DFT results

crystal; functional; remark; result
Ba5Nb4O15(0001) with a RuAl(100) overlayer; r2SCAN+rVV10; -; "smallest cross-interface atomic separation 2.17 Å; interface dipole Δ 2.47 eV"
Ta3Ti/ZrO2 stack; r2SCAN with HSE06 band edges; "a learned potential made the glass; doubtful"; p-SBH 4.075 eV